First-principles data

Cu₂O(100) with 5.6 bridging OH/nm² (model of native copper oxide), butylphosphonic acid adsorbed, 1.43 nm² cell / r2SCAN+rVV10 (remark: not checked against measurements) / molecular ΔE_ads (negative for binding) -1.66 eV
amorphous indium-gallium oxide (1:1 In:Ga), O atom (bonded to 3 In; 2.71 Å from the defect) at an O vacancy holding one H (charge -1; as H on metal; the missing O was bonded to 4 In; nearest metals In at 2.1 Å, In at 2.3 Å, In at 2.3 Å, In at 2.6 Å and Ga at 3.1 Å) / LAK on r2SCAN geometries (remark: such values missed their lab check; a learned potential made the glass; it may ionize in a larger cell; metals trap two of the electrons, and in HSE06 such forms are almost never as stable as charge +1) / C_Q (e²qQ/h) of ¹⁷O 4.52 MHz
hexagonal LuRh₃B₂ [P6/mmm] / DFT-HSE06 (remark: not checked against measurements) / product of bulk resistivity and electron mean free path for current along a, with constant mean free path 31.1 ×10⁻¹⁶ Ω m² / product of bulk resistivity and electron mean free path for current along c, with constant mean free path 5.69 ×10⁻¹⁶ Ω m² / (ρ₀λ)_avg, average over transport directions, constant mean free path 12.5 ×10⁻¹⁶ Ω m²
the reaction Hf(NH2)I2* → Hf(NH2)I* + I* on Hf/N-terminated HfN(100) / harmonic transition-state theory on RPBE//rev-vdW-DF2 (remark: the program warned about an electronic state) / log10 of the reverse reaction rate per site in s⁻¹ at unit coverages and 300 °C 9.2
H-terminated Ge(100)-(2×1) (one H per dimer atom), etch step (*Ge)2(*GeH)GeH + H(g) → (*Ge)2GeH2 + *GeH• (H• breaking the Ge-Ge dimer bond), 1.28 nm² cell / r2SCAN+rVV10 (remark: its k-points omit Γ, so the gap may be too wide) / E_HOMO (slab, before reaction, vs. vacuum) -4.92 eV / lowest unoccupied level of the slab relative to the vacuum level before reaction -3.54 eV
Si₂₈B₆P₄O₇₅ glass (a borophosphosilicate with Si, B and P in the atomic proportions 14:3:2), reaction B-O + HF → B-F + H-O of one molecule with one B-O bond, at one 1.35 Å bond picked for a low product, with the attacked B bonded to 3 O, and the leaving O to 1 B and 1 Si at an angle of 134° to the bond, at the transition state / r2SCAN+rVV10 (remark: the glass is a bond-switching model; the attacked bond doesn't fully break) / imaginary frequency (rest of the glass fixed) 885 cm-1 / B–O distance for the scissile bond (attacked to departing atom) 1.50 angstrom / r(B_attacked–F_molecule) 1.75 angstrom / distance between the attacking molecule's fluorine and the transferring hydrogen 1.21 angstrom / distance of the transferred hydrogen atom from the leaving oxygen atom 1.18 angstrom
cubic TiN [Fm3̄m], vacancy-mediated Ru diffusion, on N's site, paired with a vacancy of N / HSE06 on r2SCAN geometries (remark: not checked against measurements; a hybrid on so coarse a k-mesh is unreliable in a metal; activation energies built on it missed their lab check) / barrier to long-range 3D migration 2.51 eV
breaking of the Ge–Si bond in the SiGe model compound Ge(SiH₃)(OH)₂-SiH₃ by HF combined with HCl under aqueous conditions, 3 further explicit waters, etchant at 1 mol/L, its parts already together, associative path / r2SCAN-D4/SMD//B3LYP-D4 (remark: this method missed its lab check; ωB97M-V's barriers for Ge and SiGe are far above those from measured etch rates) / maximum Gibbs energy rise from the reactants or any minimum to a later transition state at 25 °C 135.2 kJ/mol / log10 of the pseudo-first-order Eyring rate constant per bond in s⁻¹ at 25 °C and 1 mol/L preassociated etchant -10.9
α-cristobalite SiO₂(101) slab with 4.9 single Si–OH groups per square nanometer of surface, reaction O-SiH2I* + NH2 → O-SiHI* + NH3 (hydrogen abstraction by a radical; following O-H* + SiH2I2 → O-SiH2I* + HI; the grafted Si is bonded to one O of the surface), 1.63 nm² cell / r2SCAN+rVV10 (remark: not checked against measurements; depends by tenths of an eV on whether the radical is hydrogen-bonded; depends on whether the radical takes a hydrogen bond) / reaction barrier with respect to the adsorbed initial state 0.08 eV / energy of the activated complex with the isolated reactants taken as zero -0.51 eV / reverse barrier height measured from the adsorbed product state 1.05 eV / maximum rise in energy from any state to a later one on the full reaction and desorption profile 0.66 eV
hexagonal Pd₂Si [P6̄2m], V_PdV_Si / PBEsol + transition-state theory with r2SCAN vibrations (remark: the same calculation in r2SCAN missed its lab check on diffusion in compounds; the vibrations may not be converged with the k-points; a lower path may exist; may depend on the cell's size; the crystal distorts easily, so it may depend on the cell; may be far off, as the crystal is nearly unstable; an unusually small prefactor, for which the harmonic approximation is untested) / base-10 logarithm of the c-axis defect diffusivity in cm²/s at 300 °C -9.4
bare W(110) slab, Mo atom (in C5MoO5; bonded to 5 C, and to 4 W of the surface) of the adsorbed product of the step Mo(CO)6 → Mo(CO)5* + CO*, coverage 0.88 per nm² / r2SCAN on r2SCAN+rVV10 geometries (remark: the product may have lower forms) / ground-state q_Bader(Mo) 1.10 e / final-state Bader charge of Mo, including the core-hole charge 0.70 e / adsorbate Bader electron gain in the core-hole state (overstates charge transfer) 1.06
H-passivated 4H-SiC(0001) with one H atom per top-layer Si, reaction Si-H* + HfCl4 → Si-HfCl3* + HCl, 0.98 nm² cell / HSE06-D3(BJ)//r2SCAN+rVV10 (remark: r2SCAN+rVV10 missed its lab check on barriers; on the hexagonally stacked one of this polytype's two terraces) / reaction barrier from the adsorbed state 2.60 eV / transition-state level, with the zero of energy at the separated reactants 2.08 eV
breakup of surface-bound SiHCl₂ into surface-bound SiCl₂ and H fragments on (021)-oriented, Si-terminated C49 TiSi₂ (crystal axes chosen so that a < c < b) / r2SCAN+rVV10//rev-vdW-DF2 (remark: the same calculation in rev-vdW-DF2 missed its lab check) / Ea from the adsorbed reactant 0.57 eV
gaseous MnO2Cl, name: chlorodioxomanganese / PBE0-D3(BJ)//ωB97X-D3(BJ) (remark: not checked against measurements; a ground state's spin is unsure) / vertical EA 2.90 eV / VDE (anion) 3.75 eV
anatase TiO₂, Al(Ti) center, charge 0, spin 1/2, about Cs symmetry, nucleus: O with 3 Ti at 1.92 to 2.00 Å, 2.72 Å from the atom with the most spin, mean of 2 alike / DFT-HSE06 (remark: a lower, rearranged state exists) / isotropic ¹⁷O hyperfine constant A_iso -8.49 MHz / anisotropic ¹⁷O hyperfine coupling constant b (A∥ = a + 2b) -6.33 MHz / ¹⁷O NQCC -1.18 MHz / electric field gradient asymmetry parameter 0.76 / Voronoi spin population of the atom 0.036 electrons / atomic s spin population ρs (PAW sphere) 0.001 electrons
cubic Co [Fm3̄m], O–vacancy complex, ferromagnetic, O next to 5 Co / RPBE / lowest of the three local vibrational mode energies of O (host atoms fixed) 31 meV / second-lowest of the three local vibrational mode energies of O (host atoms fixed) 56 meV / highest vibrational mode energy ħω of O (host atoms fixed) 56 meV
bare Mo(110) slab, Cl atom (bonded to 3 Mo of the surface; one of 4 alike) of reacted MoCl5 (split into ClMo (on Mo) and 4 × Cl (on Mo)), coverage 0.89 per nm² / PBEsol ΔSCF on r2SCAN+rVV10 geometries (remark: its lab check passed, but had no case like this; other products may be lower) / Cl 2p3/2 XPS peak position on a Fermi-referenced binding-energy scale calibrated with one measured line 199.45 eV
amorphous In-Ga-Zn-O (In:Ga:Zn = 4:1:1), In atom (bonded to 6 O; 2.97 Å from the defect) at interstitial H (charge +1; as a hydroxyl; nearest metals In at 2.7 Å, In at 2.8 Å, In at 2.9 Å, In at 3.0 Å and In at 3.1 Å) / LAK on r2SCAN geometries (remark: such values missed their lab check, which had only other elements; a learned potential made the glass; includes a lasting rearrangement of the glass) / C_Q (e²qQ/h) of ¹¹⁵In 338 MHz
the reaction Ru(C2H5)Cp(CO)2* → Ru(CH3CH)Cp(CO)2* + H* on Ru(10-11) / optB88-vdW//rev-vdW-DF2 (remark: this method puts whole depositions too far uphill) / reaction energy relative to isolated adsorbed species, without coadsorbate interactions -1.26 eV
La- and Ta-codoped o-HfO₂ (Pca2₁), La at 6.25% and Ta at 6.25% of the cation sublattice, (001) film at 0% biaxial strain, one quasi-random Hf28La2Ta2O64 cell, single domain, axis 1 the long one and 3 along the polarization as counted from fluorite / DFT-PBEsol (remark: not checked against measurements) / stiffness coefficient C11 357 GPa / stiffness coefficient C22 384 GPa / stiffness coefficient C33 369 GPa / stiffness coefficient C23 133 GPa / stiffness coefficient C13 114 GPa / stiffness coefficient C12 145 GPa
aqueous cleavage of the Ga-N bond of [Ga(OH)3-NH2]⁻ (a cluster model of GaN in an alkali) by F⁻, 3 further explicit waters, etchant at 1 mol/L, a path on which the metal first binds the new group / PBE0-D3(BJ)/SMD//B3LYP-D4 (remark: this method missed its lab check; continuum solvation is poor at so high a charge; the metal has fewer neighbors than in many solids, so may react far more easily than its film; the metal may hold too few waters; ωB97M-V's barriers on metals are below measured ones) / maximum Gibbs energy rise from the reactants or any minimum to a later transition state at 25 °C 43.6 kJ/mol / log10 of the Eyring rate constant per bond (s⁻¹) at 25 °C and 1 M etchant 5.1
Ta(CH₃O)₂* → Ta(CH₃O)* + CH₃O* on Al-terminated Al₃Ta(110) / rev-vdW-DF2 (remark: this method missed its lab check; the saddle has no imaginary mode on a rigid slab; an earlier saddle may be higher) / Ea from the adsorbed reactant 0.65 eV
gas-phase ion-pair formation e⁻ + LaCl2(NEtMe) → LaCl2⁻ + NEtMe⁺ (rearranged) + e⁻ / ωB97M-V//ωB97X-D3(BJ) (remark: not checked against measurements) / thermochemical threshold Eth(0 K) 7.75 eV
pristine RuAl (110) facet, C atom (bonded to 3 H and O) of intact adsorbed MeOH, coverage 1.00 per nm² / r2SCAN ΔSCF on r2SCAN+rVV10 geometries (remark: not checked against measurements) / core-level C 1s binding-energy shift (relative to C bonded to 3 H and O in gaseous MeOH, after adding the adsorbate-free surface's work function) -1.16 eV / initial-state part of the C 1s shift (relative to C bonded to 3 H and O in gaseous MeOH, after adding the adsorbate-free surface's work function) 1.30 eV / final-state (screening) part of the C 1s shift (relative to C bonded to 3 H and O in gaseous MeOH, after adding the adsorbate-free surface's work function) -2.46 eV